Calculated properties

At the HSE06 hybrid DFT level, Bi on Te's site in Mg3CdTe4 (P-43m) (an ordered alloy) shows a distance from the Bi atom to its nearest neighbour, Te (charge +3) of 2.95 Å, a displacement of the Bi atom from the lattice site (charge +3) of 1.53 Å, a distance from the Bi atom to its nearest neighbour, Mg (charge +2) of 2.94 Å, a displacement of the Bi atom from the lattice site (charge +2) of 1.02 Å, a distance from the Bi atom to its nearest neighbour, Mg (charge +1) of 2.91 Å and a displacement of the Bi atom from the lattice site (charge +1) of 0.18 Å.